Relaxed structures from a DFT study of Mg at the coincidence interface of Ir(111) with N-terminated TiN(111)

They can include metastable forms and reference structures, such as a clean host or a free molecule. Learned potentials proposed many of the starting structures, and made any amorphous part.

A periodic cell (Ir93MgN52Ti39), relaxed in r2SCAN with the first 42 atoms held:
185
Lattice="10.8748 0 0 -5.4374 9.4178 0 0.0246 1.0838 21.7513" pbc="T T T"
Ti 7.55 0.943 17.796
Ti -0.409 1.743 17.827
Ti 2.505 2.425 17.762
Ti 5.468 3.04 17.786
Ti 0.479 4.67 17.812
Ti 3.389 5.272 17.8
Ti 1.255 7.512 17.805
Ti 4.16 8.182 17.803
Ti -3.866 8.955 17.81
Ti -0.899 9.644 17.826
Ti 8.428 3.881 17.874
Ti 6.262 5.952 17.871
Ti -1.74 6.808 17.893
N 5.825 1.366 18.747
N 0.884 2.955 18.691
N 3.794 3.553 18.684
N -2.586 10.158 18.69
N 8.801 2.199 18.814
N 6.695 4.219 18.769
N -1.159 5.136 18.775
N 1.765 5.807 18.752
N 4.616 6.474 18.802
N -3.465 7.292 18.777
N -0.461 7.974 18.8
N 5.375 9.483 18.754
N 2.506 8.688 18.97
Ir 9.23 3.09 20.644
Ir 5.172 5.687 20.643
Ir -1.414 7.909 20.645
Ir 1.109 3.146 20.675
Ir 3.842 3.274 20.67
Ir 6.533 3.368 20.664
Ir -0.319 5.431 20.665
Ir 2.393 5.567 20.666
Ir 1.184 7.924 20.712
Ir 3.858 7.929 20.713
Ir 6.763 7.881 20.669
Ir 2.51 10.25 20.707
Ir 5.287 10.157 20.667
Ir -2.848 10.258 20.674
Ir -0.138 10.369 20.663
Ir 7.953 5.562 20.823
Ir -0.232 1.309 1.111
Ir 2.492 1.341 1.104
Ir 7.89 1.319 1.107
Ir 5.186 1.371 1.111
Ir -1.601 3.643 1.146
Ir 1.109 3.662 1.112
Ir 3.825 3.705 1.115
Ir 6.524 3.718 1.149
Ir -0.198 6.028 1.112
Ir 2.487 6.029 1.139
Ir 5.218 6.075 1.106
Ir -4.26 8.401 1.11
Ir -1.558 8.416 1.117
Ir 1.125 8.408 1.138
Ir 3.866 8.394 1.133
Ir -2.895 6.066 1.152
Ir 9.285 0.546 3.327
Ir 1.125 0.559 3.331
Ir 3.838 0.562 3.348
Ir 6.567 0.553 3.321
Ir -0.241 2.903 3.332
Ir 2.479 2.907 3.34
Ir 7.922 2.899 3.338
Ir 1.137 5.26 3.331
Ir 3.86 5.272 3.341
Ir 6.576 5.26 3.333
Ir -2.948 7.615 3.35
Ir -0.215 7.624 3.348
Ir 2.501 7.616 3.325
Ir 5.221 7.618 3.318
Ir 5.211 2.904 3.353
Ir -1.588 5.257 3.353
Ir 2.494 4.488 5.542
Ir -1.577 6.84 5.543
Ir 1.128 2.127 5.565
Ir 3.84 2.127 5.565
Ir 6.556 2.119 5.567
Ir 9.281 2.116 5.561
Ir -0.216 4.48 5.553
Ir 5.213 4.47 5.562
Ir 7.942 4.475 5.561
Ir 1.141 6.837 5.555
Ir 3.861 6.824 5.566
Ir 6.577 6.822 5.555
Ir -2.958 9.196 5.564
Ir -0.238 9.188 5.556
Ir 2.487 9.184 5.562
Ir 5.202 9.182 5.556
Ir -0.261 1.333 7.772
Ir 7.915 1.311 7.778
Ir 2.434 1.378 7.811
Ir 5.16 1.353 7.785
Ir -1.559 3.669 7.769
Ir 1.186 3.748 7.782
Ir 3.864 3.704 7.765
Ir 6.581 3.661 7.784
Ir -2.921 6.023 7.762
Ir 5.225 5.983 7.784
Ir -0.208 6.077 7.768
Ir 2.534 6.082 7.781
Ir -4.344 8.385 7.772
Ir -1.633 8.418 7.777
Ir 1.115 8.435 7.783
Ir 3.862 8.397 7.776
Ir 6.428 0.642 9.939
Ir 8.153 2.71 9.936
Ir -0.055 2.928 9.939
Ir 2.63 3.108 9.945
Ir 6.746 5.146 9.927
Ir -1.488 5.226 9.933
Ir 1.219 5.402 9.928
Ir -3.026 7.557 9.937
Ir -0.287 7.703 9.932
Ir 2.512 7.814 9.93
Ir 3.598 0.571 9.959
Ir 5.116 7.358 9.958
Ir -4.621 9.816 9.956
Mg 5.259 3.019 10.247
N 3.759 3.579 11.67
N 4.621 6.562 11.746
N 2.553 8.678 11.749
N 5.878 1.453 11.757
N 8.754 2.163 11.781
N 0.786 2.866 11.789
N 6.618 4.361 11.795
N 1.658 5.755 11.841
N 5.443 9.456 11.76
N 2.993 0.678 11.876
N -1.296 5.08 11.908
N -3.32 7.28 11.895
N -0.376 7.925 11.904
Ti 1.281 1.165 12.748
Ti 2.1 4.04 12.669
Ti 4.953 4.898 12.709
Ti 2.917 7.005 12.734
Ti 4.219 1.892 12.792
Ti 7.12 2.69 12.765
Ti -0.868 3.356 12.779
Ti 7.891 5.563 12.774
Ti 0.007 6.226 12.796
Ti 5.848 7.763 12.775
Ti -2.031 8.424 12.798
Ti 0.888 9.186 12.752
Ti 3.773 9.912 12.778
N 7.53 0.953 14.077
N -0.425 1.694 14.08
N 2.509 2.419 14.065
N 5.439 3.125 14.08
N 8.357 3.862 14.109
N 0.414 4.585 14.108
N 3.355 5.304 14.059
N 6.261 6.037 14.097
N -1.682 6.75 14.148
N 1.271 7.482 14.103
N 4.187 8.212 14.073
N -3.768 8.935 14.116
N -0.818 9.644 14.109
Ti 3.786 3.625 15.245
Ti 5.872 1.405 15.283
Ti 8.753 2.157 15.303
Ti 0.82 2.906 15.254
Ti 6.676 4.323 15.3
Ti -1.275 5.074 15.325
Ti 1.716 5.795 15.281
Ti 4.615 6.544 15.289
Ti -3.367 7.247 15.319
Ti -0.388 7.957 15.32
Ti 2.53 8.677 15.288
Ti 5.4 9.447 15.29
Ti -2.515 10.132 15.281
N 4.182 1.915 16.442
N 2.107 4.108 16.441
N 1.243 1.213 16.451
N 7.116 2.635 16.493
N -0.839 3.385 16.481
N 5.022 4.821 16.47
N 7.942 5.552 16.526
N 0.018 6.284 16.491
N 2.931 7.004 16.499
N 5.833 7.73 16.493
N -2.1 8.444 16.486
N 0.846 9.163 16.505
N 3.756 9.898 16.508

A periodic cell (Ir93MgN52Ti39), relaxed in r2SCAN with the first 42 atoms held:
185
Lattice="10.8748 0 0 -5.4374 9.4178 0 0.0246 1.0838 21.7513" pbc="T T T"
Ti 7.55 0.943 17.796
Ti -0.409 1.743 17.827
Ti 2.505 2.425 17.762
Ti 5.468 3.04 17.786
Ti 0.479 4.67 17.812
Ti 3.389 5.272 17.8
Ti 1.255 7.512 17.805
Ti 4.16 8.182 17.803
Ti -3.866 8.955 17.81
Ti -0.899 9.644 17.826
Ti 8.428 3.881 17.874
Ti 6.262 5.952 17.871
Ti -1.74 6.808 17.893
N 5.825 1.366 18.747
N 0.884 2.955 18.691
N 3.794 3.553 18.684
N -2.586 10.158 18.69
N 8.801 2.199 18.814
N 6.695 4.219 18.769
N -1.159 5.136 18.775
N 1.765 5.807 18.752
N 4.616 6.474 18.802
N -3.465 7.292 18.777
N -0.461 7.974 18.8
N 5.375 9.483 18.754
N 2.506 8.688 18.97
Ir 9.23 3.09 20.644
Ir 5.172 5.687 20.643
Ir -1.414 7.909 20.645
Ir 1.109 3.146 20.675
Ir 3.842 3.274 20.67
Ir 6.533 3.368 20.664
Ir -0.319 5.431 20.665
Ir 2.393 5.567 20.666
Ir 1.184 7.924 20.712
Ir 3.858 7.929 20.713
Ir 6.763 7.881 20.669
Ir 2.51 10.25 20.707
Ir 5.287 10.157 20.667
Ir -2.848 10.258 20.674
Ir -0.138 10.369 20.663
Ir 7.953 5.562 20.823
Ir -0.231 1.31 1.112
Ir 2.491 1.342 1.101
Ir 7.89 1.32 1.105
Ir 5.184 1.372 1.11
Ir -1.601 3.645 1.147
Ir 1.108 3.662 1.112
Ir 3.824 3.708 1.115
Ir 6.523 3.72 1.148
Ir -0.199 6.027 1.11
Ir 2.486 6.03 1.142
Ir 5.217 6.076 1.107
Ir -4.261 8.401 1.109
Ir -1.559 8.415 1.119
Ir 1.126 8.409 1.138
Ir 3.866 8.395 1.134
Ir -2.896 6.066 1.151
Ir 9.285 0.549 3.327
Ir 1.126 0.559 3.329
Ir 3.839 0.564 3.34
Ir 6.567 0.554 3.318
Ir -0.241 2.905 3.334
Ir 2.478 2.911 3.338
Ir 5.212 2.907 3.349
Ir 7.921 2.901 3.337
Ir 1.136 5.263 3.335
Ir 3.859 5.274 3.344
Ir 6.574 5.261 3.336
Ir -2.949 7.615 3.346
Ir -0.219 7.624 3.347
Ir 2.5 7.619 3.327
Ir 5.22 7.621 3.319
Ir -1.59 5.256 3.356
Ir 3.841 2.122 5.546
Ir -1.581 6.837 5.543
Ir 1.134 6.845 5.548
Ir 1.133 2.127 5.565
Ir 6.553 2.122 5.561
Ir 9.282 2.12 5.561
Ir -0.214 4.479 5.559
Ir 2.497 4.49 5.551
Ir 5.21 4.472 5.568
Ir 7.933 4.472 5.568
Ir 3.863 6.832 5.569
Ir 6.579 6.83 5.552
Ir -2.955 9.194 5.557
Ir -0.24 9.193 5.556
Ir 2.49 9.19 5.564
Ir 5.205 9.188 5.558
Ir -0.26 1.343 7.771
Ir 7.907 1.319 7.779
Ir 2.445 1.364 7.8
Ir 5.156 1.36 7.777
Ir 6.571 3.65 7.798
Ir -1.567 3.675 7.771
Ir 1.178 3.736 7.778
Ir 3.859 3.679 7.756
Ir -2.923 6.023 7.762
Ir 5.231 5.986 7.798
Ir -0.205 6.076 7.765
Ir 2.525 6.089 7.767
Ir -4.347 8.384 7.783
Ir -1.628 8.409 7.776
Ir 1.116 8.437 7.772
Ir 3.86 8.414 7.776
Ir 6.388 0.712 9.932
Ir 8.131 2.733 9.944
Ir -0.066 2.95 9.944
Ir 6.726 5.083 9.925
Ir -1.496 5.236 9.937
Ir 1.196 5.401 9.922
Ir -3.015 7.536 9.935
Ir -0.263 7.707 9.935
Ir 2.503 7.878 9.927
Ir 3.635 0.551 9.965
Ir 2.612 3.001 9.955
Ir 5.172 7.474 9.957
Ir -4.554 9.888 9.952
Mg 3.919 5.196 10.171
N 3.732 3.635 11.673
N 4.62 6.53 11.747
N 5.449 9.448 11.737
N 5.914 1.415 11.758
N 8.754 2.167 11.773
N 0.773 2.86 11.8
N 6.649 4.41 11.81
N 1.674 5.744 11.849
N 2.562 8.674 11.766
N 2.987 0.669 11.866
N -1.29 5.083 11.911
N -3.312 7.277 11.897
N -0.367 7.923 11.907
Ti 4.24 1.939 12.611
Ti 7.1 2.701 12.704
Ti 2.064 4.031 12.707
Ti 1.275 1.155 12.768
Ti -0.877 3.355 12.786
Ti 5.001 4.843 12.824
Ti 7.911 5.578 12.795
Ti 0.017 6.224 12.794
Ti 2.924 7.002 12.756
Ti 5.84 7.74 12.763
Ti -2.022 8.424 12.804
Ti 0.905 9.164 12.767
Ti 3.784 9.912 12.773
N 7.536 0.954 14.076
N -0.427 1.69 14.079
N 2.51 2.416 14.06
N 5.435 3.122 14.051
N 8.354 3.859 14.112
N 0.412 4.583 14.115
N 3.351 5.308 14.079
N 6.267 6.038 14.109
N 1.273 7.483 14.11
N 4.194 8.208 14.073
N -3.768 8.933 14.111
N -0.822 9.653 14.101
N -1.669 6.754 14.152
Ti 3.771 3.616 15.242
Ti 5.86 1.421 15.253
Ti 8.749 2.151 15.296
Ti 0.8 2.903 15.268
Ti 6.697 4.33 15.312
Ti -1.262 5.081 15.332
Ti 1.731 5.795 15.285
Ti 4.617 6.542 15.301
Ti -3.369 7.251 15.32
Ti -0.381 7.947 15.327
Ti 2.53 8.68 15.295
Ti 5.405 9.444 15.288
Ti -2.5 10.139 15.264
N 1.245 1.212 16.447
N 4.183 1.912 16.438
N 2.106 4.103 16.445
N 7.113 2.633 16.488
N -0.838 3.384 16.484
N 5.024 4.815 16.47
N 7.943 5.549 16.529
N 0.015 6.287 16.498
N 2.933 7.005 16.506
N 5.835 7.731 16.498
N -2.095 8.449 16.482
N 0.847 9.168 16.499
N 3.756 9.899 16.507

A periodic cell (Ir92MgN52Ti39), relaxed in r2SCAN with the first 42 atoms held:
184
Lattice="10.8748 0 0 -5.4374 9.4178 0 0.0246 1.0838 21.7513" pbc="T T T"
Ti 7.55 0.943 17.796
Ti -0.409 1.743 17.827
Ti 2.505 2.425 17.762
Ti 5.468 3.04 17.786
Ti 0.479 4.67 17.812
Ti 3.389 5.272 17.8
Ti 1.255 7.512 17.805
Ti 4.16 8.182 17.803
Ti -3.866 8.955 17.81
Ti -0.899 9.644 17.826
Ti 8.428 3.881 17.874
Ti 6.262 5.952 17.871
Ti -1.74 6.808 17.893
N 5.825 1.366 18.747
N 0.884 2.955 18.691
N 3.794 3.553 18.684
N -2.586 10.158 18.69
N 8.801 2.199 18.814
N 6.695 4.219 18.769
N -1.159 5.136 18.775
N 1.765 5.807 18.752
N 4.616 6.474 18.802
N -3.465 7.292 18.777
N -0.461 7.974 18.8
N 5.375 9.483 18.754
N 2.506 8.688 18.97
Ir 9.23 3.09 20.644
Ir 5.172 5.687 20.643
Ir -1.414 7.909 20.645
Ir 1.109 3.146 20.675
Ir 3.842 3.274 20.67
Ir 6.533 3.368 20.664
Ir -0.319 5.431 20.665
Ir 2.393 5.567 20.666
Ir 1.184 7.924 20.712
Ir 3.858 7.929 20.713
Ir 6.763 7.881 20.669
Ir 2.51 10.25 20.707
Ir 5.287 10.157 20.667
Ir -2.848 10.258 20.674
Ir -0.138 10.369 20.663
Ir 7.953 5.562 20.823
Ir -0.238 1.306 1.112
Ir 2.485 1.336 1.101
Ir 7.885 1.316 1.105
Ir 5.179 1.364 1.109
Ir -1.608 3.642 1.149
Ir 1.103 3.657 1.11
Ir 3.818 3.7 1.112
Ir 6.52 3.716 1.146
Ir -0.207 6.021 1.11
Ir 2.479 6.024 1.138
Ir 5.214 6.072 1.107
Ir -4.266 8.396 1.11
Ir -1.566 8.407 1.116
Ir 1.118 8.402 1.136
Ir 3.861 8.39 1.133
Ir -2.905 6.058 1.155
Ir 6.555 0.541 3.319
Ir 9.272 0.538 3.326
Ir 1.113 0.551 3.328
Ir 3.826 0.552 3.338
Ir -0.251 2.894 3.329
Ir 2.465 2.901 3.339
Ir 5.198 2.891 3.339
Ir 7.911 2.886 3.338
Ir 6.56 5.245 3.34
Ir 1.126 5.255 3.331
Ir 3.846 5.266 3.33
Ir -0.227 7.613 3.348
Ir 2.489 7.609 3.326
Ir 5.209 7.613 3.317
Ir -1.595 5.241 3.362
Ir -2.96 7.608 3.354
Ir 3.818 2.108 5.548
Ir 2.481 4.476 5.541
Ir 5.213 4.466 5.527
Ir -1.599 6.815 5.535
Ir 1.117 2.116 5.568
Ir 6.535 2.104 5.564
Ir 9.269 2.106 5.562
Ir -0.23 4.468 5.558
Ir 7.923 4.452 5.569
Ir 1.124 6.827 5.563
Ir 3.844 6.816 5.565
Ir 6.56 6.81 5.558
Ir -2.976 9.173 5.555
Ir -0.264 9.179 5.559
Ir 2.47 9.176 5.56
Ir 5.186 9.173 5.556
Ir 3.852 3.691 7.693
Ir -0.266 1.334 7.778
Ir 2.435 1.343 7.789
Ir 7.888 1.303 7.775
Ir 5.116 1.351 7.789
Ir -1.568 3.65 7.781
Ir 6.544 3.633 7.791
Ir 1.175 3.73 7.782
Ir -2.949 5.993 7.767
Ir 5.204 5.955 7.778
Ir -0.233 6.06 7.763
Ir 2.515 6.056 7.793
Ir -4.368 8.364 7.771
Ir -1.656 8.381 7.766
Ir 1.098 8.425 7.77
Ir 3.843 8.389 7.772
Ir 6.362 0.722 9.941
Ir 8.115 2.703 9.94
Ir -0.031 2.923 9.935
Ir 6.676 5.051 9.935
Ir -1.512 5.206 9.931
Ir 1.18 5.453 9.927
Ir 5.078 7.334 9.942
Ir -3.073 7.501 9.936
Ir -0.296 7.702 9.929
Ir 2.483 7.881 9.932
Ir -4.63 9.814 9.945
Ir -1.849 9.882 9.94
Mg 2.808 3.094 10.091
N 3.005 0.751 11.837
N 5.918 1.426 11.774
N 8.77 2.171 11.76
N 0.858 2.918 11.771
N 3.755 3.622 11.828
N 6.678 4.411 11.816
N 1.661 5.746 11.84
N 4.636 6.574 11.757
N 2.566 8.685 11.76
N 5.457 9.473 11.76
N -1.282 5.092 11.906
N -3.303 7.288 11.901
N -0.372 7.938 11.902
Ti 1.296 1.204 12.734
Ti 4.274 1.958 12.697
Ti 7.126 2.703 12.724
Ti -0.834 3.362 12.745
Ti 4.979 4.875 12.669
Ti 2.933 6.999 12.718
Ti 2.103 4.082 12.8
Ti 7.93 5.593 12.814
Ti 0.018 6.242 12.798
Ti 5.863 7.784 12.759
Ti -2.023 8.472 12.787
Ti 0.908 9.174 12.763
Ti 3.784 9.923 12.782
N 7.546 0.963 14.076
N -0.414 1.712 14.071
N 2.512 2.418 14.098
N 5.46 3.137 14.078
N 8.37 3.868 14.109
N 0.419 4.591 14.121
N 3.373 5.327 14.076
N 6.28 6.049 14.114
N -1.668 6.773 14.147
N 1.281 7.487 14.107
N 4.201 8.221 14.072
N -3.759 8.951 14.106
N -0.814 9.663 14.105
Ti 5.881 1.404 15.275
Ti 8.756 2.168 15.294
Ti 0.808 2.908 15.273
Ti 3.797 3.628 15.255
Ti 6.696 4.34 15.305
Ti -1.253 5.08 15.326
Ti 1.721 5.817 15.301
Ti 4.621 6.549 15.28
Ti -3.353 7.266 15.324
Ti -0.386 7.955 15.322
Ti 2.539 8.687 15.291
Ti 5.414 9.453 15.286
Ti -2.503 10.154 15.269
N 4.192 1.921 16.442
N 2.115 4.114 16.446
N 1.247 1.218 16.452
N 7.121 2.641 16.488
N -0.835 3.391 16.487
N 5.032 4.824 16.471
N 7.945 5.558 16.524
N 0.022 6.292 16.499
N 2.94 7.01 16.503
N 5.84 7.739 16.491
N -2.092 8.453 16.486
N 0.852 9.171 16.503
N 3.762 9.903 16.505

A periodic cell (Ir92MgN52Ti39), relaxed in r2SCAN with the first 42 atoms held:
184
Lattice="10.8748 0 0 -5.4374 9.4178 0 0.0246 1.0838 21.7513" pbc="T T T"
Ti 7.55 0.943 17.796
Ti -0.409 1.743 17.827
Ti 2.505 2.425 17.762
Ti 5.468 3.04 17.786
Ti 0.479 4.67 17.812
Ti 3.389 5.272 17.8
Ti 1.255 7.512 17.805
Ti 4.16 8.182 17.803
Ti -3.866 8.955 17.81
Ti -0.899 9.644 17.826
Ti 8.428 3.881 17.874
Ti 6.262 5.952 17.871
Ti -1.74 6.808 17.893
N 5.825 1.366 18.747
N 0.884 2.955 18.691
N 3.794 3.553 18.684
N -2.586 10.158 18.69
N 8.801 2.199 18.814
N 6.695 4.219 18.769
N -1.159 5.136 18.775
N 1.765 5.807 18.752
N 4.616 6.474 18.802
N -3.465 7.292 18.777
N -0.461 7.974 18.8
N 5.375 9.483 18.754
N 2.506 8.688 18.97
Ir 9.23 3.09 20.644
Ir 5.172 5.687 20.643
Ir -1.414 7.909 20.645
Ir 1.109 3.146 20.675
Ir 3.842 3.274 20.67
Ir 6.533 3.368 20.664
Ir -0.319 5.431 20.665
Ir 2.393 5.567 20.666
Ir 1.184 7.924 20.712
Ir 3.858 7.929 20.713
Ir 6.763 7.881 20.669
Ir 2.51 10.25 20.707
Ir 5.287 10.157 20.667
Ir -2.848 10.258 20.674
Ir -0.138 10.369 20.663
Ir 7.953 5.562 20.823
Ir -0.232 1.313 1.111
Ir 2.49 1.346 1.103
Ir 7.889 1.322 1.107
Ir 5.184 1.372 1.11
Ir -1.6 3.65 1.149
Ir 1.108 3.667 1.112
Ir 3.823 3.711 1.112
Ir 6.524 3.724 1.147
Ir -0.201 6.034 1.112
Ir 2.482 6.036 1.14
Ir 5.218 6.08 1.105
Ir -4.261 8.405 1.112
Ir -1.559 8.417 1.118
Ir 1.122 8.416 1.144
Ir 3.862 8.398 1.135
Ir -2.895 6.07 1.155
Ir 1.123 0.567 3.333
Ir 3.832 0.571 3.346
Ir 6.559 0.566 3.325
Ir 9.282 0.553 3.324
Ir -0.241 2.91 3.336
Ir 2.476 2.918 3.341
Ir 5.205 2.916 3.343
Ir 7.922 2.907 3.332
Ir 1.133 5.267 3.335
Ir 3.859 5.279 3.335
Ir 6.578 5.267 3.338
Ir 2.496 7.62 3.33
Ir 5.22 7.626 3.314
Ir -1.59 5.261 3.362
Ir -2.95 7.623 3.351
Ir -0.228 7.627 3.365
Ir 6.552 2.111 5.537
Ir 2.501 4.5 5.55
Ir 3.844 6.847 5.543
Ir 1.13 2.139 5.571
Ir 3.84 2.144 5.562
Ir 9.282 2.125 5.563
Ir -0.217 4.486 5.56
Ir 5.22 4.486 5.563
Ir 7.934 4.478 5.575
Ir -1.592 6.838 5.568
Ir 1.13 6.847 5.566
Ir 6.57 6.835 5.554
Ir -2.966 9.203 5.57
Ir -0.255 9.201 5.563
Ir 2.474 9.197 5.554
Ir 5.198 9.196 5.556
Ir 7.893 1.339 7.769
Ir -0.251 1.351 7.774
Ir 2.446 1.394 7.814
Ir 5.148 1.374 7.78
Ir -1.571 3.686 7.796
Ir 3.902 3.728 7.767
Ir 6.587 3.665 7.767
Ir 1.204 3.766 7.787
Ir -2.948 6.01 7.786
Ir 5.188 6.033 7.751
Ir -0.221 6.081 7.785
Ir 2.525 6.106 7.778
Ir -4.354 8.373 7.791
Ir -1.648 8.421 7.79
Ir 3.843 8.429 7.762
Ir 1.096 8.452 7.778
Ir 6.386 0.725 9.928
Ir 8.222 2.67 9.941
Ir 0.023 2.944 9.945
Ir 2.783 3.156 9.943
Ir -1.511 5.217 9.932
Ir 1.253 5.417 9.923
Ir -3.036 7.523 9.919
Ir 5.069 7.463 9.932
Ir -0.299 7.705 9.936
Ir 2.476 7.894 9.933
Ir 3.608 0.593 9.97
Mg 6.392 5.006 10.028
Ir -4.594 9.836 9.956
N 3.751 3.611 11.681
N 4.683 6.491 11.692
N 5.441 9.443 11.741
N 5.916 1.39 11.768
N 8.755 2.148 11.788
N 0.778 2.86 11.807
N 1.66 5.745 11.845
N 2.562 8.661 11.768
N 2.976 0.657 11.861
N 6.665 4.373 11.911
N -1.293 5.073 11.905
N -3.314 7.225 11.878
N -0.382 7.912 11.905
Ti 4.235 1.908 12.623
Ti 7.091 2.665 12.714
Ti 2.081 4.032 12.682
Ti 4.968 4.824 12.748
Ti 2.954 6.969 12.692
Ti 5.862 7.732 12.741
Ti 1.272 1.153 12.765
Ti -0.879 3.345 12.772
Ti 7.904 5.541 12.812
Ti 0.007 6.213 12.794
Ti -2.04 8.405 12.803
Ti 0.902 9.135 12.771
Ti 3.786 9.893 12.791
N 7.535 0.943 14.081
N -0.424 1.684 14.081
N 2.51 2.407 14.061
N 5.426 3.103 14.063
N 8.361 3.847 14.125
N 0.415 4.575 14.114
N 3.363 5.299 14.06
N 6.273 6.036 14.122
N 1.28 7.468 14.102
N 4.2 8.188 14.059
N -3.765 8.921 14.105
N -0.825 9.637 14.101
N -1.669 6.746 14.16
Ti 3.776 3.602 15.24
Ti 5.862 1.397 15.26
Ti 8.753 2.143 15.3
Ti 0.805 2.897 15.264
Ti 6.692 4.32 15.316
Ti -1.257 5.076 15.338
Ti 1.732 5.792 15.274
Ti 4.62 6.54 15.287
Ti -3.366 7.249 15.323
Ti -0.385 7.94 15.328
Ti 2.534 8.667 15.29
Ti 5.41 9.433 15.289
Ti -2.503 10.131 15.262
N 1.246 1.207 16.447
N 4.182 1.908 16.437
N 2.108 4.1 16.439
N 7.112 2.628 16.488
N -0.837 3.378 16.485
N 5.023 4.809 16.465
N 7.941 5.543 16.529
N 0.02 6.282 16.497
N 2.936 6.997 16.5
N 5.836 7.724 16.496
N -2.092 8.444 16.484
N 0.85 9.16 16.5
N 3.758 9.89 16.507

A periodic cell (Ir92MgN52Ti39), relaxed in r2SCAN with the first 42 atoms held:
184
Lattice="10.8748 0 0 -5.4374 9.4178 0 0.0246 1.0838 21.7513" pbc="T T T"
Ti 7.55 0.943 17.796
Ti -0.409 1.743 17.827
Ti 2.505 2.425 17.762
Ti 5.468 3.04 17.786
Ti 0.479 4.67 17.812
Ti 3.389 5.272 17.8
Ti 1.255 7.512 17.805
Ti 4.16 8.182 17.803
Ti -3.866 8.955 17.81
Ti -0.899 9.644 17.826
Ti 8.428 3.881 17.874
Ti 6.262 5.952 17.871
Ti -1.74 6.808 17.893
N 5.825 1.366 18.747
N 0.884 2.955 18.691
N 3.794 3.553 18.684
N -2.586 10.158 18.69
N 8.801 2.199 18.814
N 6.695 4.219 18.769
N -1.159 5.136 18.775
N 1.765 5.807 18.752
N 4.616 6.474 18.802
N -3.465 7.292 18.777
N -0.461 7.974 18.8
N 5.375 9.483 18.754
N 2.506 8.688 18.97
Ir 9.23 3.09 20.644
Ir 5.172 5.687 20.643
Ir -1.414 7.909 20.645
Ir 1.109 3.146 20.675
Ir 3.842 3.274 20.67
Ir 6.533 3.368 20.664
Ir -0.319 5.431 20.665
Ir 2.393 5.567 20.666
Ir 1.184 7.924 20.712
Ir 3.858 7.929 20.713
Ir 6.763 7.881 20.669
Ir 2.51 10.25 20.707
Ir 5.287 10.157 20.667
Ir -2.848 10.258 20.674
Ir -0.138 10.369 20.663
Ir 7.953 5.562 20.823
Ir -0.223 1.312 1.112
Ir 2.499 1.343 1.105
Ir 7.897 1.323 1.107
Ir 5.195 1.375 1.111
Ir -1.595 3.648 1.148
Ir 1.117 3.664 1.111
Ir 3.834 3.709 1.114
Ir -0.191 6.03 1.11
Ir 2.494 6.032 1.139
Ir 5.227 6.077 1.107
Ir -4.254 8.404 1.109
Ir -1.55 8.418 1.115
Ir 1.133 8.412 1.138
Ir 3.874 8.398 1.133
Ir 6.534 3.723 1.151
Ir -2.887 6.068 1.152
Ir 1.139 0.566 3.335
Ir 3.85 0.566 3.345
Ir 6.58 0.553 3.321
Ir 9.299 0.551 3.324
Ir -0.223 2.911 3.328
Ir 2.495 2.919 3.333
Ir 7.94 2.901 3.345
Ir 1.151 5.269 3.334
Ir 3.876 5.28 3.337
Ir 6.59 5.272 3.338
Ir -2.932 7.623 3.346
Ir 2.512 7.622 3.327
Ir 5.234 7.629 3.314
Ir 5.225 2.904 3.353
Ir -1.574 5.263 3.356
Ir -0.204 7.628 3.353
Ir 9.299 2.13 5.548
Ir 2.522 4.501 5.542
Ir -1.565 6.843 5.548
Ir 6.587 6.822 5.543
Ir 1.163 2.137 5.559
Ir 3.865 2.137 5.56
Ir 6.579 2.123 5.565
Ir -0.195 4.489 5.553
Ir 5.234 4.47 5.553
Ir 7.957 4.478 5.563
Ir 3.884 6.841 5.565
Ir 1.16 6.851 5.561
Ir -2.944 9.198 5.563
Ir -0.223 9.2 5.564
Ir 2.513 9.196 5.565
Ir 5.224 9.2 5.573
Ir 7.949 1.322 7.776
Ir -0.199 1.38 7.759
Ir 2.489 1.388 7.791
Ir 5.188 1.372 7.793
Ir -1.535 3.677 7.769
Ir 3.904 3.718 7.758
Ir 6.603 3.657 7.791
Ir 1.222 3.758 7.771
Ir -2.912 6.036 7.76
Ir 5.252 5.994 7.765
Ir -0.19 6.087 7.769
Ir 2.556 6.105 7.778
Ir -4.316 8.391 7.768
Ir -1.62 8.429 7.783
Ir 3.913 8.424 7.809
Ir 1.141 8.451 7.778
Ir 6.439 0.718 9.931
Ir 8.189 2.708 9.946
Ir 0.001 3.028 9.908
Ir 2.729 3.11 9.93
Ir 6.718 5.075 9.932
Ir -1.498 5.232 9.935
Ir 1.259 5.436 9.928
Ir -3.021 7.52 9.925
Ir -0.277 7.722 9.931
Ir 2.509 7.866 9.933
Ir 3.632 0.563 9.962
Ir 5.072 7.25 9.969
Mg -4.642 9.831 10.082
N 5.891 1.39 11.746
N 3.702 3.59 11.658
N 2.841 0.678 11.814
N 8.741 2.148 11.791
N 0.752 2.786 11.776
N 6.643 4.395 11.798
N 4.606 6.531 11.771
N 2.544 8.653 11.773
N -1.31 5.075 11.912
N 1.634 5.745 11.852
N -3.34 7.262 11.886
N -0.399 7.917 11.901
N 5.403 9.409 11.884
Ti 4.19 1.881 12.584
Ti 4.918 4.809 12.649
Ti 7.067 2.683 12.695
Ti 2.032 4.014 12.659
Ti 2.909 6.97 12.744
Ti -0.89 3.344 12.772
Ti 7.892 5.569 12.812
Ti -0.018 6.224 12.807
Ti 5.831 7.745 12.767
Ti -2.064 8.433 12.776
Ti 0.881 9.144 12.768
Ti 3.762 9.893 12.782
Ti 1.226 1.16 12.909
N 5.413 3.111 14.032
N 7.511 0.939 14.082
N -0.458 1.689 14.105
N 2.489 2.408 14.06
N 8.333 3.851 14.108
N 0.399 4.567 14.107
N 3.347 5.289 14.055
N 6.253 6.025 14.12
N -1.692 6.752 14.146
N 1.255 7.469 14.107
N 4.169 8.188 14.102
N -3.778 8.911 14.132
N -0.853 9.652 14.076
Ti 3.753 3.594 15.205
Ti 5.843 1.401 15.255
Ti 8.734 2.147 15.291
Ti 0.785 2.91 15.286
Ti 6.673 4.327 15.297
Ti -1.284 5.073 15.332
Ti 1.704 5.788 15.281
Ti 4.612 6.515 15.296
Ti -3.372 7.261 15.321
Ti -0.403 7.937 15.318
Ti 2.503 8.665 15.304
Ti 5.379 9.426 15.319
Ti -2.509 10.129 15.278
N 4.176 1.911 16.435
N 2.1 4.1 16.439
N 1.235 1.209 16.456
N 7.094 2.627 16.48
N -0.853 3.384 16.488
N 5.016 4.809 16.461
N 7.931 5.537 16.525
N 0.008 6.281 16.495
N 2.925 6.993 16.499
N 5.824 7.718 16.501
N -2.102 8.443 16.49
N 0.833 9.163 16.499
N 3.741 9.892 16.515
